We ran rev-vdW-DF2//r2SCAN+rVV10 on the etch step (*N)SiF3 + Cl(g) → *N• + SiClF3(g) (Cl• breaking the last Si-N back bond, from the Si side; once the site has reacted with 2 HF) on amorphous Si3N4 with 4.3 F and 4.3 NH per nm² (at a site where one Si atom starts bonded to F at 1.57, F at 1.58, F at 1.58, N at 1.67 Å, 1.16 nm² cell) (remark: r2SCAN+rVV10 missed its lab check on barriers; a higher saddle may lie on the way; its edge-sharing tetrahedra may be unusually reactive; one patch of a glass that a learned potential made; one site of one small amorphous model; semilocal DFT tends to lower or remove radicals' barriers; the product is barely a minimum; the surface is metastable, as it has a lower form) and found that its reverse barrier (from the adsorbed products) is 0.00 eV.
When the reaction O-H* + Ta(NMe2)5 → O-Ta(NMe2)4* + HNMe2 (first ligand exchange) on hydroxylated bixbyite In2O3(111) surface with a bridging OH density of 3.4 nm⁻² (1.78 nm² supercell) is calculated with RPBE//r2SCAN+rVV10 (remark: r2SCAN+rVV10 missed its lab check on barriers; a barrierless path may exist; charge probably enters the slab's conduction band, so it's sensitive to the k-mesh and method), the reverse barrier (from the adsorbed products) is 0.90 eV.
When the etch step (*Si)2SnF2 → the surface without it + SnF2(g) (SnF2 leaving; once the site has reacted with 1 F2; Sn in place of the reacting Si atom) on fluorine-passivated Si(100)-2×1 surface with one fluorine atom on each dimer atom (cell area 1.18 nm²) is calculated with HSE06-D3(BJ)//r2SCAN+rVV10 with a ωB97M-V cluster correction (remark: r2SCAN+rVV10 missed its lab check on barriers; a higher saddle may lie on the way; the product is barely a minimum; the saddle covers only a later part of the step; the saddle covers only part of the step; the saddle may be that of another motion), the reverse barrier (from the adsorbed products) is 0.02 eV.
We ran r2SCAN+rVV10 on the reaction NH3(g) → NH2* + H* (dissociative adsorption; NH2 goes to the In rest atom and H to the In adatom) at an adatom and the nearest rest atom (bare In and bare In) on bare InN(0001)-2×2 surface with In adatoms (1.30 nm² supercell) (remark: this method missed its lab check on barriers; its electronic state is in doubt; the path was followed in a higher electronic state) and found that its reverse barrier is 1.59 eV.